First-principles data

HSE06 on r²SCAN geometries predicts that an O atom (bonded to 2 In and 1 Ga; 2.42 Å from the defect) at an O vacancy (charge +2; the missing O was bonded to 2 In and 2 Zn; nearest metals Zn at 1.9 Å, Zn at 2.3 Å, In at 2.3 Å, In at 3.0 Å and Zn at 3.3 Å) in amorphous InGaZnO4 of low density (4.75 g/cm³) (remark: such values missed their lab check; a learned potential made the glass; the structure isn't a minimum in HSE06; includes a lasting rearrangement of the glass) has a C_Q (e²qQ/h) of ¹⁷O of 5.34 MHz.